Within r2SCAN+U, the lithium europium nitride LiEuN [#131] is found to have an E(trivalent) − E(divalent) of 0.32 eV per ion and a divalent-to-trivalent volume collapse of 8.1 %.